First-principles data

compound; symmetry; system; method; remark; result
FePtPdCu; I-4m2; -; MS2; -; mean atomic volume 13.4 Å^3/atom
Ba5Hf4O13; I4/mmm, No. 139; uniaxial [001] strain of -2%; DFT (PBEsol); -; calculated direct band gap 3.535 eV
LuMn2B6; Immm, No. 71; -; LAK; -; "DOS near EF (about ±0.2 eV) 0.288 states/eV per atom; spin polarization around the Fermi energy -16.72 %; maximum spin magnetic moment on a single atom 2.125 μ_B"
CaCu6Si2; P4/mmm; -; DFT (PBEsol); -; softest optical mode frequency at q = 0 (negative if unstable) 60.75 cm⁻¹
InAl4Sb2As3; I-4m2, No. 119; -; SevenNet-0 (machine-learned potential); without LO-TO splitting; top zone-centre optical mode 317 cm⁻¹
PtZn2Cu4; R3m; -; PET-OMat-S (machine-learned potential); -; formation energy from the elements -0.06 eV atom⁻¹
Zr6RuRh; I4/mmm, No. 139; biaxially strained by -1.2% in the (001) plane; DFT (r2SCAN); -; mean atomic volume 20.0 Å^3/atom
LaNiAl; C2/m, No. 12; -; SevenNet-l3i5 (machine-learned potential); without LO-TO splitting; top zone-centre optical mode 316 cm⁻¹